Computed values

* tetragonal Cu3AsS4: GAM mean density of states in a window of roughly ±0.4 eV centred on EF 0.191 states/eV per atom